Calculated properties

We ran r²SCAN on silver cadmium silicide (Ag5CdSi) [P4/mmm, #123] and found that its volume is 18.1 Å³/atom. When TaWCuAl5 [Pmm2] is calculated with r²SCAN, the volume is 14.9 Å³/atom. We ran r2SCAN+rVV10 on Po3Se4 [P2/c, #13] and found that its volume is 30.5 Å³/atom. When Na2In2Bi2Sb5As [Pm, #6] is calculated with r²SCAN, the volume is 33.6 Å³/atom. When mercury beryllium iodide (HgBe4I10) [P1, #1] is calculated with r²SCAN, the volume is 52.2 Å³/atom. When Ga2TeS4 [I4/m, #87] is calculated with HSE06+D3, the volume is 21.9 Å³/atom. We ran r²SCAN on copper tin antimonide (Cu6SnSb) [P-6m2, #187] and found that its volume is 14.3 Å³/atom. When IrBe4Al intermetallic [F-43m, #216] is calculated with r2SCAN+rVV10, the volume is 9.4 Å³/atom. We ran HSE06 on CrTi3(PO4)6 [R3, #146] and found that its volume is 13.1 Å³/atom. We ran r²SCAN on Ni4ZnAl2Ge [I4/mmm] and found that its volume is 11.8 Å³/atom. When palladium platinum selenide (PdPtSe2) [P4_2/m, #84] is calculated with HSE06, the volume is 19.7 Å³/atom. We ran r2SCAN+rVV10 on InSb2O6 [P42/mnm] and found that its volume is 12.6 Å³/atom.